Calculated properties

WC predicts that β-Zn2P2O7 (remark: doubtful: it includes the strain energy of another functional's geometry) has a ΔE_f of -1.97 eV atom⁻¹. When Zn2P2O7 (C2/c) is measured, the formation enthalpy is -600 kcal/mol, or -2.365 eV/atom (single crystal, 298.15 K).

HSE06 hybrid DFT gives Zn3Pd6Mo2Cr [Cmmm] (remark: not the ground state) a ΔE_f of -0.36 eV atom⁻¹.

SCAN gives NaAsSe3 [C2/m] (remark: doubtful: it includes the strain energy of another functional's geometry) a ΔE_f of -0.42 eV atom⁻¹.

PBEsol+SOC gives CuAu3I4 [P-43m] (remark: doubtful: it includes the strain energy of another functional's geometry) a ΔE_f of -0.06 eV atom⁻¹.

GGA-PBEsol predicts that TiHfC [Fmmm] has a ΔE_f of -0.30 eV atom⁻¹.

MACE-MPA-0 (machine-learned potential) predicts that Mg6S5Se [P-3m1] has a ΔE_f of -1.39 eV atom⁻¹.

HSE06 hybrid DFT gives WTi2 [I4/mmm] (remark: doubtful: it includes the strain energy of another functional's geometry) a ΔE_f of 0.11 eV atom⁻¹.

GGA-PBEsol gives Sc2Co2MnRuGe4 [C222] (remark: not the ground state) a ΔE_f of -0.50 eV atom⁻¹.

MACE-MPA-0+D3(BJ) (machine-learned potential) predicts that IBr [P21/c] has a ΔE_f of -0.51 eV atom⁻¹. As measured, IBr (Cmc21) has a formation enthalpy of -2.5 kcal/mol (from solid iodine and liquid bromine, calorimetry).

DFT-LDA gives SnCuAu2 [P4/mmm] a ΔE_f of 0.01 eV atom⁻¹.

GGA-PBEsol gives As4O2S2TeSe [Cm] (remark: doubtful: it includes the strain energy of another functional's geometry) a ΔE_f of -0.40 eV atom⁻¹.

optB86b-vdW predicts that WMoSe2Te2 [P3m1] (remark: doubtful: it includes the strain energy of another functional's geometry) has a ΔE_f of -0.36 eV atom⁻¹.